Calculated properties

With DFT (r2SCAN), we obtain for Ho3Ag4Sn4 [Immm] a density of 9.24 g/cm³.
Calculations on BaAu$_{8}$Zn$_{4}$ [No. 139] with DFT (r2SCAN) (remark: elastically unstable) yield a density of 13.8 g/cm³.
Calculations on CeAuPb [No. 194] with DFT (r2SCAN) yield a density of 11.3 g/cm³.
With DFT (r2SCAN), we obtain for Sr$_{2}$Au$_{2}$In [No. 127] (remark: elastically unstable) a density of 8.16 g/cm³.
Calculations on Fe7Ge4 [P-6m2] with DFT (r2SCAN) yield a density of 7.84 g/cm³.
Calculations on ordered Ag$_{2}$In$_{0.5}$Ga$_{0.5}$ [No. 12] with DFT (r2SCAN) (remark: elastically unstable) yield a density of 9.15 g/cm³.
With DFT (r2SCAN), we obtain for La4AgN [Pmmn] (remark: elastically unstable) a density of 6.00 g/cm³.
Calculations on Ag2ZrF6 [P42/mnm] with DFT (r2SCAN) yield a density of 4.64 g/cm³.
Calculations on Sr$_{2}$MgAg$_{4}$In$_{3}$ [No. 115] with DFT (r2SCAN) yield a density of 6.39 g/cm³.
With DFT (r2SCAN), we obtain for Sr$_{2}$Pt$_{4}$ZnGa$_{3}$ [No. 115] (remark: elastically unstable) a density of 10.4 g/cm³.
With r2SCAN+rVV10, we obtain for La3NTe3 [C2/m] (remark: elastically unstable) a density of 6.13 g/cm³.
Calculations on SrCu$_{4}$Zn$_{4}$ [No. 87] with DFT (r2SCAN) (remark: elastically unstable) yield a density of 6.65 g/cm³.
Calculations on La$_{12}$Ni$_{6}$Sb [No. 204] with DFT (r2SCAN) yield a density of 6.61 g/cm³.
Calculations on YCu2Sb2 [Cmcm] with DFT (r2SCAN) yield a density of 7.42 g/cm³.
With r2SCAN+U+rVV10, we obtain for CuFe$_{2}$Cl$_{8}$ [No. 12] a density of 2.81 g/cm³.
Calculations on Ce$_{2}$SnS$_{5}$ [No. 55] with DFT (r2SCAN) yield a density of 5.22 g/cm³.
With DFT (r2SCAN), we obtain for LaAu$_{5}$Zn [No. 119] (remark: elastically unstable) a density of 14.4 g/cm³.
Calculations on La2BiO5 [P21/c] with DFT (r2SCAN) yield a density of 7.31 g/cm³.
Calculations on CuSbF$_{5}$ [No. 15] with r2SCAN+rVV10 yield a density of 4.72 g/cm³.
With r2SCAN+U, we obtain for Ag2Ni(BO3)2 [C2/m] a density of 5.55 g/cm³.
Calculations on InSnF$_{3}$ [No. 11] with r2SCAN+rVV10 (remark: elastically unstable) yield a density of 5.27 g/cm³.
Calculations on C$_{7}$H$_{9}$Br$_{4}$NTi [No. 41] with r2SCAN+rVV10 yield a density of 2.53 g/cm³.
Calculations on YSn$_{3}$ [No. 38] with DFT (r2SCAN) yield a density of 6.84 g/cm³.
With DFT (r2SCAN), we obtain for LaAg(SeO$_{4}$)$_{2}$ [No. 164] a density of 4.41 g/cm³.
With DFT (r2SCAN), we obtain for Fe$_{2}$AlGe [No. 221] a density of 7.31 g/cm³.
Calculations on Ba2Ta2S7 [C2/m] with r2SCAN+rVV10 yield a density of 4.05 g/cm³.
With r2SCAN+U+rVV10, we obtain for Mn$_{5}$FeO$_{12}$ [No. 12] a density of 4.64 g/cm³.
Calculations on La$_{2}$IrPt$_{3}$Sn$_{4}$ [No. 115] with DFT (r2SCAN) yield a density of 11.3 g/cm³.
Calculations on LiTl [No. 64] with DFT (r2SCAN) yield a density of 7.88 g/cm³.
With DFT (r2SCAN), we obtain for FeRhPtZn [No. 216] (remark: elastically unstable) a density of 12.7 g/cm³.
Calculations on Ba$_{2}$BiOsO$_{6}$ [No. 148] with DFT (r2SCAN) yield a density of 8.31 g/cm³.
With DFT (r2SCAN), we obtain for Y2TiMoO8 [I-4] (remark: elastically unstable) a density of 5.13 g/cm³.